Relaxed structures from a DFT study of interstitial O near the interface of SiO2 on 4H-SiC(11-20)

They can include metastable forms and reference structures, such as a clean host or a free molecule. Learned potentials proposed many of the starting structures, and made any amorphous part.

A periodic cell (C80H4O58Si106, charge +1, net moment 1 μB), relaxed in r2SCAN:
248
Lattice="10.6618 0 0 0 10.0772 0 0.455 0.5969 26.1351" pbc="T T T"
C 8.105 2.114 0.521
Si 2.808 0.157 0.618
C 2.829 2.079 0.579
C 6.421 9.519 0.618
Si 8.121 0.212 0.713
Si 4.573 5.19 0.717
C 4.553 7.079 0.658
C 10.054 7.221 0.747
Si 6.345 7.624 0.66
Si 1.023 2.633 0.761
Si 6.332 2.724 0.764
C 0.935 4.53 0.776
C 6.338 4.596 0.813
Si 9.923 5.352 0.781
C 1.091 9.514 0.758
Si 1.179 7.669 0.889
Si 9.023 2.729 2.131
Si 5.449 0.149 2.16
Si 0.128 0.171 2.222
Si 3.7 2.667 2.179
C 3.686 4.551 2.239
C 7.271 7.106 2.222
Si 3.721 7.712 2.249
Si 9.048 7.77 2.233
C 3.676 9.616 2.196
C 9.016 9.657 2.229
C 5.463 2.037 2.255
C 0.122 2.054 2.257
C 9.028 4.619 2.266
Si 1.913 5.161 2.285
Si 7.25 5.222 2.303
C 1.985 7.031 2.376
Si 2.801 0.164 3.745
C 2.795 2.057 3.738
C 8.134 2.085 3.718
C 6.357 9.613 3.726
Si 8.128 0.193 3.755
Si 1.013 2.678 3.788
Si 6.352 2.679 3.777
C 1.017 4.559 3.818
C 6.349 4.569 3.812
Si 4.578 5.196 3.779
Si 9.911 5.21 3.802
C 4.611 7.096 3.779
C 9.915 7.112 3.787
Si 1.036 7.716 3.825
Si 6.379 7.729 3.762
C 1.028 9.606 3.766
Si 0.133 0.164 5.304
Si 5.464 0.162 5.28
C 0.128 2.055 5.323
C 5.463 2.055 5.314
Si 3.685 2.679 5.287
Si 9.017 2.689 5.285
C 3.687 4.569 5.319
C 9.018 4.576 5.331
Si 1.913 5.199 5.336
Si 7.242 5.203 5.331
C 7.252 7.1 5.313
Si 3.699 7.72 5.311
Si 9.022 7.73 5.313
C 3.688 9.608 5.295
C 9.013 9.62 5.301
C 1.921 7.094 5.358
Si 2.797 0.161 6.834
Si 8.125 0.167 6.834
C 2.794 2.056 6.834
C 8.125 2.061 6.835
Si 6.347 2.68 6.848
Si 6.356 7.721 6.841
C 6.349 9.609 6.834
Si 1.018 2.682 6.854
C 1.022 4.571 6.876
C 6.352 4.569 6.867
Si 4.577 5.199 6.853
Si 9.909 5.204 6.857
C 4.581 7.094 6.855
C 9.911 7.1 6.858
Si 1.025 7.722 6.875
C 1.019 9.61 6.854
C 5.456 2.054 8.393
C 10.787 2.061 8.402
Si 3.68 2.676 8.371
Si 9.009 2.683 8.377
C 3.688 4.565 8.396
C 9.019 4.571 8.394
Si 1.915 5.2 8.405
Si 7.241 5.199 8.392
C 1.917 7.096 8.425
C 7.242 7.095 8.387
Si 3.692 7.717 8.388
Si 9.018 7.723 8.381
C 3.681 9.604 8.384
C 9.01 9.611 8.382
Si 5.456 10.237 8.372
Si 10.787 10.244 8.383
C 2.786 2.047 9.908
C 8.113 2.055 9.921
Si 1.014 2.688 9.935
Si 6.338 2.675 9.931
C 6.353 4.563 9.937
Si 4.578 5.19 9.93
Si 9.913 5.199 9.917
C 4.572 7.084 9.931
C 9.919 7.095 9.923
Si 1.022 7.728 9.945
Si 6.35 7.715 9.913
C 1.009 9.614 9.939
C 6.337 9.604 9.921
Si 2.791 10.231 9.918
Si 8.111 10.239 9.908
C 1.031 4.579 9.953
Si 3.665 2.66 11.437
C 7.27 7.084 11.436
Si 9.018 7.724 11.43
Si 10.759 10.276 11.445
C 5.441 2.05 11.485
C 10.761 2.075 11.486
Si 8.993 2.683 11.451
C 3.69 4.551 11.475
C 9.03 4.567 11.454
Si 1.924 5.195 11.496
Si 7.252 5.187 11.46
Si 3.71 7.698 11.479
C 3.675 9.581 11.471
C 8.996 9.611 11.451
Si 5.442 10.235 11.456
C 1.912 7.11 11.556
C 2.732 1.993 12.92
C 4.686 7.004 12.942
Si 0.891 7.85 12.945
C 8.087 2.033 12.993
Si 1.006 2.687 13.025
Si 6.335 2.661 13.035
C 6.386 4.545 13.023
C 1.063 4.56 13.035
Si 4.609 5.117 13.015
Si 9.939 5.204 12.967
C 9.901 7.094 12.989
Si 6.409 7.717 12.954
C 6.31 9.602 12.989
C 0.958 9.674 13.018
Si 2.763 10.198 12.989
Si 8.084 10.215 12.986
Si 3.599 2.5 14.44
Si 8.953 2.751 14.441
C 9.029 4.62 14.482
Si 7.282 5.286 14.502
C 7.272 7.148 14.512
Si 4.041 7.629 14.518
Si 9.011 7.688 14.536
C 3.718 9.456 14.497
C 8.991 9.546 14.482
Si 10.642 10.318 14.518
C 5.388 1.978 14.568
C 10.694 2.097 14.554
C 3.766 4.37 14.591
Si 2.025 5.071 14.579
C 2.433 6.833 14.613
Si 5.478 10.183 14.584
O 1.35 7.731 14.752
H 8.48 9.919 15.378
H 2.9 1.988 15.635
O 0.956 5.093 15.805
O 3.081 9.476 15.843
O 6.251 9.47 15.847
O 0.342 2.514 15.945
O 5.501 2.609 15.889
O 6.44 4.951 15.857
Si 10.005 5.32 15.921
O 9.675 6.927 15.871
O 4.884 7.261 15.87
O 8.461 2.335 15.966
Si 5.013 4.196 16.009
Si 6.41 7.832 16.031
O 0.52 9.846 16.002
Si 1.66 8.755 16.131
Si 9.694 2.813 16.944
O 9.601 4.433 17.226
O 4.36 4.556 17.421
O 1.575 7.755 17.357
O 7.094 7.499 17.453
O 9.723 2.054 18.333
Si 4.564 4.282 18.998
Si 1.735 7.839 18.987
Si 7.23 8.135 18.957
O 8.651 8.921 19.017
O 5.884 9.028 19.117
O 3.323 8.06 19.172
O 4.003 2.828 19.325
O 6.131 4.338 19.356
O 0.67 8.977 19.421
O 3.759 10.443 19.604
O 1.41 6.49 19.817
Si 4.438 9.023 19.839
Si 9.342 2.138 19.908
O 3.761 5.364 19.857
O 7.787 2.472 20.114
Si 9.863 9.252 20.063
O 1.721 1.971 20.249
O 7.25 7.094 20.178
Si 3.315 1.735 20.262
O 9.711 0.706 20.513
Si 6.886 3.695 20.642
O 10.199 3.248 20.699
Si 2.484 5.715 20.778
Si 1.011 2.984 21.295
O 7.751 4.854 21.34
O 1.791 4.396 21.37
O 9.746 8.414 21.422
O 4.619 8.639 21.393
Si 7.2 6.34 21.613
O 5.812 3.22 21.727
O 3.721 1.759 21.82
O 3.03 6.625 22.003
O 5.673 6.356 22.165
Si 4.426 7.37 22.381
Si 5.011 2.198 22.671
O 1.014 2.313 22.775
O 8.138 6.98 22.759
Si 9 8.342 22.848
O 5.911 0.914 22.988
O 7.993 9.561 23.146
Si 7.2 0.656 23.929
O 8.088 2.019 23.927
O 4.416 7.897 23.903
O 4.553 2.912 24.032
O 10.045 3.775 24.047
O 10.149 8.266 23.986
Si 0.862 3.135 24.159
O 2.232 4.019 24.334
O 7.594 4.556 24.434
Si 8.649 3.3 24.744
Si 3.646 3.667 25.117
Si 3.967 8.349 25.378
Si 10.31 8.977 25.418
O 6.479 10.472 25.387
O 4.32 5.097 25.53
Si 7.77 5.792 25.502
O 7.451 7.416 25.465
O 0.975 9.953 25.533
O 3.877 9.988 25.48
O 9.154 10.111 25.53
O 0.765 2.449 25.629
H 6.015 2.879 25.738
O 9.38 5.65 25.68
O 2.48 7.739 25.707
H 1.917 5.525 26.041

A periodic cell (C80H4O58Si106, charge +2), relaxed in r2SCAN:
248
Lattice="10.6618 0 0 0 10.0772 0 0.455 0.5969 26.1351" pbc="T T T"
C 8.094 2.118 0.518
Si 2.808 0.165 0.602
C 2.826 2.085 0.562
C 6.407 9.527 0.621
Si 8.115 0.223 0.716
Si 1.016 2.633 0.739
Si 4.563 5.199 0.714
C 4.548 7.084 0.673
C 10.046 7.223 0.744
Si 6.338 7.626 0.659
C 1.082 9.519 0.742
Si 6.322 2.73 0.756
C 0.924 4.531 0.761
C 6.326 4.601 0.804
Si 9.911 5.352 0.767
Si 1.17 7.662 0.881
Si 9.014 2.728 2.12
Si 0.12 0.171 2.221
Si 5.445 0.153 2.163
C 0.116 2.054 2.243
Si 3.691 2.67 2.166
C 3.677 4.553 2.235
C 7.268 7.109 2.218
Si 3.718 7.715 2.247
Si 9.042 7.77 2.232
C 3.668 9.618 2.187
C 9.011 9.658 2.23
C 5.455 2.04 2.251
C 9.02 4.618 2.257
Si 1.903 5.16 2.267
Si 7.241 5.223 2.291
C 1.981 7.033 2.365
Si 2.8 0.167 3.74
C 2.79 2.056 3.729
C 8.129 2.084 3.712
C 6.354 9.612 3.723
Si 8.124 0.193 3.756
Si 1.009 2.676 3.774
Si 6.347 2.68 3.769
C 1.011 4.556 3.804
C 6.344 4.569 3.803
Si 4.571 5.197 3.768
Si 9.905 5.209 3.79
C 4.609 7.095 3.772
C 9.914 7.109 3.778
Si 1.034 7.714 3.813
Si 6.377 7.728 3.759
C 1.026 9.604 3.754
Si 0.132 0.163 5.3
Si 5.462 0.16 5.281
C 0.125 2.05 5.31
C 5.461 2.051 5.307
Si 3.683 2.677 5.276
Si 9.015 2.687 5.276
C 3.685 4.565 5.308
C 9.015 4.571 5.321
Si 1.912 5.197 5.318
Si 7.24 5.202 5.319
C 1.923 7.09 5.332
C 7.253 7.096 5.303
Si 3.7 7.717 5.3
Si 9.023 7.726 5.309
C 3.688 9.605 5.287
C 9.014 9.616 5.295
Si 2.8 0.157 6.829
Si 8.128 0.162 6.836
C 2.795 2.05 6.822
C 8.125 2.054 6.828
Si 1.018 2.677 6.839
Si 6.35 2.678 6.839
Si 4.58 5.197 6.837
Si 9.911 5.2 6.844
C 4.588 7.09 6.834
C 9.916 7.095 6.844
Si 1.031 7.716 6.846
Si 6.361 7.717 6.835
C 1.022 9.604 6.84
C 6.354 9.604 6.828
C 1.022 4.562 6.854
C 6.353 4.564 6.857
C 5.459 2.047 8.384
C 10.788 2.049 8.385
Si 3.683 2.674 8.356
Si 9.016 2.678 8.367
C 3.692 4.561 8.378
C 9.022 4.562 8.381
Si 1.918 5.195 8.376
Si 7.25 5.197 8.379
C 1.924 7.088 8.367
C 7.254 7.089 8.373
Si 3.699 7.711 8.364
Si 9.027 7.715 8.377
C 3.689 9.598 8.373
C 9.018 9.603 8.378
Si 5.464 10.23 8.372
Si 10.792 10.236 8.38
C 2.79 2.041 9.89
C 8.121 2.046 9.916
Si 1.014 2.672 9.917
Si 6.351 2.674 9.915
C 1.03 4.555 9.917
C 6.364 4.558 9.926
Si 4.591 5.192 9.906
Si 9.92 5.194 9.905
C 4.601 7.082 9.894
C 9.924 7.087 9.912
Si 1.034 7.713 9.884
Si 6.373 7.71 9.906
C 1.018 9.604 9.926
C 6.353 9.599 9.917
Si 2.796 10.225 9.912
Si 8.129 10.229 9.917
Si 3.673 2.666 11.408
Si 9.005 2.675 11.445
C 3.704 4.549 11.447
C 9.039 4.558 11.447
Si 1.934 5.194 11.434
C 1.938 7.084 11.382
C 7.285 7.082 11.442
Si 3.709 7.694 11.417
C 5.447 2.045 11.472
C 10.773 2.054 11.479
Si 7.266 5.188 11.45
Si 9.057 7.712 11.457
C 3.687 9.582 11.463
C 9.016 9.6 11.461
Si 5.455 10.229 11.454
Si 10.788 10.238 11.476
C 2.743 2.013 12.896
C 4.649 7.028 12.912
Si 1.08 7.725 12.899
C 8.085 2.023 13.006
Si 1.014 2.709 13.001
Si 6.34 2.673 12.997
C 6.385 4.547 13.018
C 1.082 4.583 12.997
Si 4.609 5.141 12.987
Si 9.954 5.212 12.963
C 9.969 7.093 13.005
Si 6.4 7.714 12.958
C 1.004 9.608 13.04
C 6.327 9.606 12.991
Si 2.765 10.215 12.985
Si 8.118 10.202 13.009
C 2.131 7.127 14.34
Si 3.557 2.576 14.413
Si 8.978 2.746 14.443
Si 3.903 7.656 14.439
C 10.725 2.094 14.52
C 9.043 4.614 14.48
Si 2.007 5.228 14.525
Si 7.298 5.293 14.501
C 7.266 7.152 14.51
C 3.703 9.535 14.524
C 9.031 9.541 14.51
C 5.363 1.998 14.601
C 3.743 4.452 14.567
Si 9.046 7.681 14.555
Si 5.509 10.182 14.584
Si 10.708 10.286 14.556
O 1.273 7.764 15.262
H 8.518 9.913 15.406
H 2.889 2.062 15.624
O 5.522 2.662 15.842
O 0.983 5.171 15.778
O 4.773 7.262 15.784
O 3.123 9.596 15.847
O 0.382 2.572 15.881
O 6.431 4.975 15.854
Si 10.021 5.325 15.931
O 9.589 6.899 15.926
O 6.222 9.447 15.853
O 8.51 2.318 15.971
Si 4.98 4.27 15.991
Si 6.33 7.799 16.019
O 0.568 10.019 16.099
Si 1.7 8.913 16.323
Si 9.76 2.799 16.932
O 9.659 4.412 17.227
O 4.316 4.577 17.402
O 6.963 7.49 17.473
O 1.71 8.08 17.653
O 9.826 2.024 18.313
Si 4.497 4.311 18.991
Si 7.209 8.14 18.966
O 8.664 8.879 18.988
O 5.897 9.076 19.189
O 4.054 2.806 19.279
Si 1.749 7.997 19.257
O 6.048 4.478 19.376
O 3.344 8.053 19.514
O 0.673 9.132 19.671
O 3.771 10.455 19.735
Si 9.313 2.172 19.85
O 3.591 5.314 19.831
O 7.767 2.596 19.888
O 1.33 6.609 19.976
Si 4.499 9.064 20.002
Si 9.784 9.297 20.114
O 1.73 2.063 20.227
O 7.235 7.117 20.203
Si 3.318 1.794 20.276
O 9.515 0.743 20.534
Si 6.882 3.753 20.565
O 10.163 3.251 20.688
Si 2.417 5.754 20.844
Si 0.973 3.02 21.295
O 7.779 4.862 21.302
O 1.69 4.458 21.455
O 9.62 8.439 21.451
O 4.761 8.676 21.545
Si 7.202 6.328 21.616
O 5.886 3.19 21.682
O 3.692 1.903 21.84
O 3.067 6.63 22.047
O 5.674 6.291 22.169
Si 4.473 7.345 22.427
Si 5.024 2.263 22.659
O 0.978 2.303 22.76
O 8.104 6.948 22.808
Si 8.928 8.332 22.887
O 5.854 0.941 23.014
O 7.909 9.53 23.213
Si 7.145 0.668 23.938
O 8.065 2.009 23.932
O 4.604 3.007 24.018
O 10.031 3.773 24.049
O 4.469 7.833 23.963
O 10.115 8.268 23.993
Si 0.848 3.126 24.142
O 2.221 4.006 24.324
O 7.576 4.551 24.431
Si 8.633 3.296 24.73
Si 3.642 3.691 25.099
Si 3.967 8.34 25.39
Si 10.292 8.974 25.418
O 6.452 10.505 25.416
O 4.286 5.126 25.539
Si 7.757 5.796 25.483
O 7.441 7.424 25.468
O 0.968 9.954 25.537
O 3.866 9.981 25.472
O 9.157 10.122 25.542
O 0.756 2.44 25.617
H 6.004 2.884 25.734
O 9.366 5.66 25.669
O 2.47 7.742 25.702
H 1.902 5.528 26.024

A periodic cell (C80H4O58Si106, charge -2), relaxed in r2SCAN:
248
Lattice="10.6618 0 0 0 10.0772 0 0.455 0.5969 26.1351" pbc="T T T"
C 2.843 2.089 0.55
C 8.104 2.121 0.513
Si 2.822 0.165 0.603
C 4.567 7.091 0.642
C 6.427 9.533 0.65
Si 8.129 0.223 0.727
Si 1.034 2.639 0.746
Si 4.582 5.203 0.707
C 10.067 7.229 0.729
Si 6.359 7.636 0.663
C 1.102 9.52 0.737
Si 6.336 2.739 0.764
C 0.947 4.536 0.752
C 6.348 4.611 0.802
Si 9.933 5.359 0.767
Si 1.192 7.675 0.87
Si 9.037 2.735 2.127
Si 0.147 0.176 2.213
Si 5.468 0.154 2.182
C 5.477 2.043 2.246
C 0.139 2.061 2.238
Si 3.714 2.674 2.168
C 3.703 4.558 2.219
C 9.045 4.626 2.247
C 7.293 7.115 2.208
Si 3.739 7.72 2.237
Si 9.069 7.776 2.228
C 3.693 9.625 2.174
C 9.037 9.664 2.223
Si 1.93 5.166 2.269
Si 7.267 5.232 2.297
C 2.004 7.037 2.345
Si 2.825 0.17 3.735
C 2.816 2.063 3.715
C 8.157 2.091 3.702
C 4.638 7.102 3.748
C 1.053 9.611 3.741
C 6.383 9.618 3.722
Si 8.154 0.197 3.759
Si 1.035 2.682 3.779
Si 6.374 2.686 3.776
C 1.04 4.564 3.792
C 6.373 4.575 3.794
Si 4.601 5.202 3.769
Si 9.934 5.214 3.792
C 9.942 7.116 3.763
Si 1.062 7.721 3.806
Si 6.405 7.735 3.76
Si 0.164 0.167 5.3
Si 5.495 0.166 5.287
C 0.157 2.057 5.301
C 5.492 2.06 5.298
Si 3.713 2.684 5.28
Si 9.046 2.692 5.284
C 3.717 4.573 5.292
C 9.048 4.579 5.308
Si 1.942 5.202 5.322
Si 7.272 5.207 5.326
C 1.954 7.097 5.314
C 7.285 7.103 5.288
Si 3.731 7.724 5.294
Si 9.055 7.732 5.308
C 3.719 9.613 5.263
C 9.046 9.623 5.284
Si 2.837 0.164 6.823
Si 8.165 0.167 6.839
C 2.83 2.059 6.808
C 8.16 2.062 6.817
Si 1.053 2.681 6.849
C 1.056 4.569 6.841
C 6.388 4.572 6.844
Si 4.613 5.204 6.843
C 4.622 7.097 6.808
C 9.95 7.101 6.826
Si 1.066 7.723 6.848
Si 6.395 7.723 6.836
C 1.058 9.612 6.823
C 6.389 9.612 6.813
Si 6.383 2.683 6.85
Si 9.945 5.205 6.85
C 3.729 9.608 8.335
C 0.166 2.056 8.376
C 5.5 2.057 8.374
Si 3.722 2.681 8.367
Si 9.053 2.681 8.379
C 3.731 4.569 8.364
C 9.058 4.569 8.367
Si 1.956 5.2 8.386
Si 7.283 5.203 8.391
C 1.961 7.095 8.35
C 7.29 7.097 8.354
Si 3.739 7.72 8.364
Si 9.063 7.72 8.379
C 9.059 9.61 8.361
Si 0.173 10.24 8.386
Si 5.504 10.238 8.376
C 2.837 2.048 9.877
C 8.166 2.051 9.905
Si 1.065 2.674 9.933
Si 6.389 2.679 9.937
C 1.07 4.561 9.906
C 6.403 4.567 9.914
Si 4.627 5.21 9.924
Si 9.96 5.197 9.911
C 4.634 7.095 9.863
C 9.966 7.091 9.89
Si 1.08 7.718 9.896
Si 6.404 7.717 9.913
C 1.068 9.609 9.904
C 6.4 9.609 9.895
Si 2.851 10.227 9.902
Si 8.175 10.23 9.923
Si 3.724 2.678 11.428
C 3.744 4.556 11.436
C 9.076 4.559 11.43
Si 1.985 5.199 11.445
C 1.981 7.088 11.374
C 7.321 7.1 11.424
C 3.734 9.594 11.395
C 9.083 9.601 11.439
C 5.501 2.058 11.466
C 10.826 2.053 11.473
Si 9.057 2.671 11.454
Si 7.295 5.211 11.461
Si 3.77 7.7 11.462
Si 9.09 7.712 11.454
Si 5.501 10.233 11.461
Si 10.855 10.232 11.481
C 2.797 2.016 12.879
C 4.658 7.043 12.895
Si 1.151 7.729 12.92
C 8.149 2.021 12.98
Si 1.09 2.694 13.014
Si 6.39 2.693 13.031
C 1.125 4.571 12.993
C 6.427 4.57 13.001
Si 4.639 5.229 12.997
Si 10.005 5.201 12.95
C 10.019 7.078 12.971
Si 6.346 7.728 12.956
C 1.083 9.601 13.013
C 6.413 9.623 12.965
Si 2.879 10.201 12.997
Si 8.175 10.188 12.999
Si 3.629 2.531 14.424
Si 9.041 2.707 14.419
C 2.128 7.116 14.384
C 7.321 7.155 14.45
C 3.802 9.695 14.41
C 5.433 2.046 14.541
C 10.791 2.042 14.539
C 3.781 4.447 14.545
C 9.084 4.577 14.46
Si 2.072 5.244 14.519
Si 7.331 5.301 14.478
Si 9.09 7.656 14.518
C 9.129 9.519 14.497
Si 5.472 10.223 14.533
Si 10.836 10.225 14.569
Si 3.62 8.059 15.07
O 0.975 7.582 15.203
H 8.593 9.889 15.379
H 2.906 2.124 15.638
O 6.477 4.995 15.847
O 1.006 5.099 15.764
O 4.897 7.254 15.776
O 6.295 9.477 15.783
O 0.432 2.502 15.928
O 5.525 2.691 15.876
Si 5.018 4.28 15.938
Si 10.047 5.287 15.903
O 9.49 6.818 15.933
Si 6.401 7.837 15.923
O 8.548 2.291 15.958
O 0.703 9.901 16.115
Si 1.35 8.468 16.508
O 2.928 8.403 16.601
Si 9.791 2.77 16.906
O 9.694 4.377 17.225
O 4.337 4.629 17.369
O 7.052 7.522 17.408
O 0.768 7.732 17.83
O 9.816 2.02 18.329
Si 4.363 4.441 18.948
Si 7.09 8.145 18.891
O 8.428 9.081 19.044
O 5.635 8.85 19.073
O 3.906 2.959 19.344
Si 1.33 7.976 19.311
O 2.928 8.201 19.366
O 5.872 4.632 19.491
O 3.795 0.467 19.614
O 7.716 2.787 19.747
O 3.387 5.479 19.704
Si 9.238 2.277 19.81
Si 4.229 9.027 19.831
O 0.46 9.264 19.773
Si 3.261 1.815 20.241
O 1.656 1.995 20.249
O 7.244 7.153 20.169
Si 9.561 9.449 20.154
O 1.096 6.678 20.264
Si 6.791 3.829 20.54
O 9.3 0.887 20.613
O 10.128 3.305 20.686
Si 2.304 5.778 20.866
Si 0.926 2.994 21.289
O 7.698 4.897 21.326
O 1.706 4.398 21.438
O 4.471 8.664 21.399
O 9.437 8.55 21.469
Si 7.162 6.388 21.581
O 5.891 3.118 21.655
O 3.661 1.864 21.811
O 5.629 6.392 22.112
O 3.021 6.552 22.1
Si 4.381 7.383 22.377
Si 4.984 2.24 22.633
O 0.944 2.292 22.764
O 8.058 6.954 22.811
Si 8.849 8.354 22.929
O 5.795 0.924 23.049
O 7.812 9.514 23.305
O 8.025 2.022 23.927
O 4.443 7.908 23.901
Si 7.088 0.694 23.984
O 4.582 3.029 23.974
O 10.021 3.76 24.049
O 10.081 8.29 23.983
Si 0.843 3.122 24.146
O 2.217 4.003 24.31
O 7.59 4.562 24.432
Si 8.623 3.292 24.742
Si 3.646 3.695 25.093
Si 3.979 8.356 25.369
Si 10.305 8.992 25.414
O 4.303 5.129 25.521
Si 7.779 5.802 25.493
O 7.465 7.429 25.465
O 0.983 9.954 25.506
O 3.872 9.994 25.456
O 9.164 10.137 25.538
O 6.429 10.557 25.464
O 0.765 2.447 25.62
H 6.012 2.929 25.731
O 9.39 5.665 25.66
O 2.489 7.745 25.681
H 1.926 5.534 26.018

A periodic cell (C80H4O58Si106, charge +2), relaxed in r2SCAN:
248
Lattice="10.6618 0 0 0 10.0772 0 0.455 0.5969 26.1351" pbc="T T T"
C 8.103 2.115 0.513
Si 2.807 0.158 0.609
C 2.832 2.079 0.572
C 6.419 9.522 0.618
Si 8.12 0.215 0.704
Si 4.572 5.193 0.71
C 4.556 7.081 0.661
C 10.052 7.222 0.732
Si 6.347 7.626 0.655
C 1.089 9.515 0.747
Si 1.026 2.636 0.764
Si 6.331 2.727 0.759
C 0.937 4.532 0.767
C 6.337 4.598 0.804
Si 9.924 5.353 0.768
Si 1.176 7.671 0.877
Si 9.025 2.732 2.12
Si 0.129 0.175 2.212
Si 5.451 0.152 2.155
Si 3.703 2.671 2.171
C 3.688 4.554 2.232
C 7.274 7.11 2.215
Si 3.722 7.716 2.242
Si 9.049 7.773 2.221
C 3.677 9.619 2.189
C 9.018 9.66 2.221
C 5.466 2.04 2.252
C 0.124 2.058 2.258
C 9.03 4.622 2.256
Si 1.916 5.165 2.273
Si 7.253 5.226 2.292
C 1.986 7.035 2.364
Si 2.804 0.17 3.734
Si 8.132 0.198 3.745
C 2.799 2.061 3.732
C 8.139 2.09 3.713
C 6.362 9.618 3.722
Si 1.018 2.683 3.781
Si 6.357 2.685 3.768
C 1.021 4.564 3.808
C 6.354 4.574 3.804
Si 4.583 5.201 3.766
Si 9.915 5.215 3.788
C 4.616 7.101 3.77
C 9.919 7.116 3.776
Si 1.039 7.722 3.809
Si 6.383 7.734 3.751
C 1.032 9.611 3.759
Si 0.138 0.17 5.294
Si 5.47 0.169 5.27
C 0.134 2.06 5.32
C 5.47 2.062 5.309
Si 3.692 2.685 5.274
Si 9.023 2.695 5.275
C 3.693 4.575 5.309
C 9.024 4.582 5.322
Si 1.92 5.205 5.319
Si 7.249 5.21 5.317
C 1.928 7.1 5.341
C 7.259 7.106 5.304
Si 3.704 7.726 5.292
Si 9.028 7.736 5.3
C 3.695 9.614 5.286
C 9.02 9.626 5.295
Si 2.805 0.17 6.818
Si 8.134 0.175 6.824
C 2.803 2.063 6.826
C 8.134 2.068 6.833
Si 1.026 2.687 6.842
Si 6.357 2.689 6.836
Si 4.587 5.207 6.833
Si 9.917 5.211 6.842
C 4.592 7.102 6.837
C 9.92 7.107 6.849
Si 1.034 7.729 6.849
Si 6.365 7.73 6.826
C 6.359 9.617 6.828
C 1.029 4.575 6.862
C 6.36 4.577 6.859
C 1.028 9.617 6.851
C 5.468 2.065 8.389
C 10.795 2.065 8.399
Si 3.692 2.687 8.352
Si 9.021 2.692 8.368
C 3.698 4.575 8.382
C 9.028 4.579 8.387
Si 1.923 5.205 8.378
Si 7.254 5.21 8.376
C 1.927 7.102 8.393
C 7.256 7.105 8.377
Si 3.703 7.726 8.355
Si 9.028 7.731 8.368
C 3.694 9.613 8.372
C 9.021 9.619 8.38
Si 5.471 10.249 8.359
Si 10.795 10.251 8.377
C 2.797 2.06 9.897
C 8.13 2.067 9.926
Si 1.022 2.684 9.924
Si 6.356 2.691 9.918
C 1.034 4.573 9.932
C 6.37 4.579 9.931
Si 4.596 5.203 9.9
Si 9.921 5.208 9.904
C 4.601 7.097 9.896
C 9.926 7.105 9.921
Si 1.032 7.732 9.897
Si 6.376 7.731 9.898
C 1.023 9.619 9.945
C 6.356 9.619 9.918
Si 2.8 10.247 9.89
Si 8.133 10.251 9.904
Si 3.685 2.68 11.411
Si 1.938 5.201 11.437
C 1.934 7.104 11.447
Si 3.713 7.719 11.397
Si 9.052 7.739 11.442
C 3.686 9.603 11.447
Si 5.46 10.261 11.439
C 5.457 2.073 11.479
C 10.782 2.066 11.507
Si 9.008 2.691 11.456
C 3.705 4.568 11.455
C 9.043 4.58 11.455
Si 7.265 5.208 11.451
C 7.285 7.107 11.451
C 9.018 9.623 11.464
Si 10.784 10.248 11.475
C 2.748 2.022 12.908
C 4.641 7.063 12.907
Si 1.035 7.738 12.92
Si 2.762 10.231 12.932
C 8.096 2.066 13.013
Si 1.02 2.713 13.024
Si 6.342 2.7 13.023
C 1.081 4.611 13.017
C 6.387 4.584 13.022
Si 4.614 5.164 12.98
Si 9.94 5.225 12.964
C 9.965 7.11 13.028
Si 6.395 7.753 12.95
C 6.327 9.64 12.985
Si 8.102 10.246 12.983
C 1.021 9.586 13.106
O 2.209 7.01 14.252
Si 3.58 2.601 14.419
Si 3.828 7.651 14.385
Si 8.982 2.772 14.46
C 9.045 4.653 14.497
Si 2.015 5.226 14.508
Si 7.28 5.316 14.507
C 7.239 7.177 14.515
Si 9.002 7.728 14.541
C 3.736 9.55 14.47
C 8.99 9.576 14.485
C 5.361 2.05 14.555
C 10.735 2.099 14.561
C 3.736 4.509 14.574
Si 5.503 10.244 14.557
Si 10.664 10.29 14.57
H 8.475 9.946 15.381
H 2.881 2.123 15.623
C 2.982 9.472 15.638
O 4.668 7.297 15.746
O 1.012 5.293 15.755
O 6.158 9.457 15.838
O 0.407 2.578 15.925
O 5.482 2.696 15.868
O 6.403 5.039 15.864
Si 10.04 5.395 15.914
O 9.693 6.999 15.873
O 8.521 2.382 16.001
Si 4.98 4.277 16.016
Si 6.264 7.809 15.994
O 0.378 9.851 16.14
Si 1.612 9.003 16.644
O 3.065 9.996 16.842
Si 9.773 2.87 16.953
O 9.708 4.494 17.221
O 4.292 4.599 17.418
O 6.887 7.464 17.439
O 1.463 7.684 17.495
O 9.835 2.112 18.337
Si 7.108 8.107 18.943
Si 4.469 4.277 19
O 8.552 8.864 18.962
O 5.774 9.014 19.12
Si 1.628 7.787 19.151
O 3.96 2.789 19.273
O 3.214 8.034 19.277
O 6.029 4.395 19.358
O 0.568 8.98 19.439
O 3.674 10.414 19.687
Si 9.309 2.159 19.878
O 7.757 2.55 19.938
O 3.603 5.306 19.863
Si 4.361 9.001 19.906
O 1.286 6.474 19.999
Si 9.727 9.236 20.043
O 7.156 7.09 20.178
Si 3.27 1.747 20.278
O 1.673 1.976 20.265
O 9.556 0.692 20.453
Si 6.855 3.717 20.583
O 10.139 3.201 20.775
Si 2.406 5.662 20.886
O 7.738 4.856 21.289
Si 0.954 2.932 21.358
O 9.643 8.409 21.403
O 4.592 8.591 21.438
O 1.714 4.352 21.478
Si 7.161 6.322 21.611
O 5.839 3.177 21.686
O 3.69 1.831 21.826
O 3.012 6.568 22.076
O 5.639 6.291 22.173
Si 4.413 7.318 22.426
Si 5.007 2.217 22.665
O 0.983 2.227 22.818
O 8.089 6.967 22.761
Si 8.944 8.335 22.857
O 5.867 0.909 22.994
O 7.942 9.553 23.154
Si 7.162 0.659 23.932
O 8.056 2.018 23.918
O 4.44 7.868 23.93
O 4.58 2.961 24.017
O 10.04 3.752 24.043
O 10.121 8.271 23.966
Si 0.849 3.097 24.179
O 2.222 3.981 24.33
O 7.591 4.558 24.423
Si 8.636 3.294 24.734
Si 3.645 3.671 25.113
Si 3.969 8.347 25.388
Si 10.303 8.979 25.403
O 6.461 10.48 25.395
O 4.302 5.108 25.529
Si 7.771 5.792 25.493
O 7.453 7.419 25.46
O 0.973 9.95 25.52
O 3.874 9.986 25.472
O 9.15 10.114 25.52
O 0.749 2.437 25.655
H 6.011 2.883 25.736
O 9.381 5.648 25.667
O 2.48 7.737 25.699
H 1.919 5.524 26.031
